First-principles data

zinc monoxide | r2SCAN+rVV10 | calculated largest energy gap near the Fermi level 1.193 eV | calculated energy of the lowest unoccupied state relative to the highest occupied state 1.193 eV; vs lab value: band gap 3.3 eV (298 K)
Cu2InSn (space group Pmmn, no. 59), (001) surface, 14.3 Å thick film | r²SCAN | average nearest-neighbor distance ⟨dNN⟩ 2.568 angstrom | separation of the film's two opposite outermost atomic planes 12.55 angstrom | shortest interatomic contact 2.463 angstrom
cesium metazirconate (space group Cmcm, no. 63) | r²SCAN | a-axis lattice constant 11.35 angstrom | b 7.728 angstrom | c 5.953 angstrom
O9ScSr3Ti2 (space group P-3m1, no. 164) | r²SCAN | density of states within about 0.4 eV of the Fermi energy 0.417 states/eV per atom